Calculated properties

Calculations on a Cu atom (in C5H12CuSi; bonded to 2 C, and to 2 O of the surface) of the adsorbed product of the step O-H* + Cu(hfac)(vtms) → O-Cu(vtms)* + Hhfac (vtms = vinyltrimethylsilane) on hydroxylated monoclinic HfO2(-111), with 2.3 terminal OH and 2.3 bridging OH per nm² (coverage 0.76 per nm²) with HSE06 ΔSCF on r2SCAN+rVV10 geometries (remark: not checked against measurements; the product may have lower forms; less sure for a transition metal in a compound) yield a core-level Cu 2p3/2 binding-energy shift (relative to Cu bonded to 2 O and 2 C in gaseous Cu(hfac)(vtms)) of -1.13 eV.